Computed values

B3LYP run on IrAg8La7O16 (R-3m) finished: calculated bandgap = 2.7 eV
a hydrogen-like model (on r2SCAN+rVV10's band mass) run on GaSb, In interstitial (remark: a hydrogen-like estimate) finished: DD-RSH-CAM donor ionization energy = 0.00 eV, deepest defect level from the nearest band edge (DD-RSH-CAM) = 0.00 eV